Calculated properties

DFT-PBEsol predicts that the (110) surface of UTi2O6 [C2/m] (6.8 Å film) has a surface energy of 0.81 J/m2.

DFT-PBEsol predicts that the (110) tetragonal Hf2NiAg3 surface [#99] (film 7.2 angstroms in thickness) has a surface energy of 1.59 J/m2.

DFT-PBEsol predicts that the (110) surface of LaPt2SnP [P4/nmm] (6.7 Å film) has a surface energy of 1.12 J/m2.

MACE-MPA-0 (machine-learned potential) predicts that the (110) D03 Mg3Tb surface (film 5.1 angstroms in thickness) has a surface energy of 0.75 J/m2.

DFT-PBEsol predicts that the (11-20) rhombohedral BaSrMgPd surface [#160] (film 4.6 angstroms in thickness) has a surface energy of 0.41 J/m2.

DFT-HSE06 gives the (110) tetragonal Sc4PdAg3 surface [#123] (film 11.8 angstroms in thickness) (remark: doubtful: it includes the strain energy of another functional's geometry) a surface energy of 1.21 J/m2.

PET-OMat-S (machine-learned potential) gives the (100) surface of WRuNi2 [I-4m2] (7.4 Å film) a surface energy of 2.77 J/m2.

SOGGA predicts that the (100) tetragonal IrAu2Zn5 surface [#139] (film 8.0 angstroms in thickness) (remark: doubtful: it includes the strain energy of another functional's geometry) has a surface energy of 1.40 J/m2.